First-principles data

We ran PBE+D3(BJ) on Sb2S3 in Pnma (+0.75% uniaxial strain parallel to [010]) and found that its largest S–ligand distance in the first coordination shell is 2.674 Å and its average lateral strain is -0.256 %.